Simulation summary

Crystal & Space group & Case & Theory & Remark & Lowest stable charge [e] \\
\hline
2H-molybdenum disulfide & P63/mmc, no. 194 & interstitial Co atom & HSE & a lower state may be missing; a charge may not be stable; this method missed its lab check & -1 \\
diamond cubic silicon & Fd-3m, no. 227 & interstitial C atom & DD-RSH-CAM & a charge may not be stable; a lower state may be missing; this method missed its lab check & -1 \\
ScAl7N8 & Cm & Ru on Sc's site, an ordered alloy & HSE & - & -2 \\
alpha-quartz germanium dioxide & - & Ru substituting for Ge & DD-RSH-CAM & - & -3 \\